DFT results

1. cubic perovskite CsCdBr3, at the lattice parameters of CsGeBr3: PBEsol me* 0.14 m_e